Computed values

Pb₂HgSe₂Te (space group Immm) / DFT (r2SCAN) / ΔEf -0.41 eV per atom
NbP (space group P-6m2) / PET-OMat-S (machine-learned potential) / V/N 16.2 Å^3/atom
scandium orthotantalate (space group I4̄m2) / DFT (PBEsol) / frequency of the lowest Γ-point optical mode (negative values denote imaginary frequencies) 108.9 1/cm / average high-frequency dielectric constant 4.804 / long-wavelength refractive index n∞ averaged over polarisation directions 2.192 / extraordinary minus ordinary refractive index -0.087
B₂Te₅ (space group I4/m) / DFT (LDA) (remark: without LO-TO splitting) / ω_max(Γ) 634 1/cm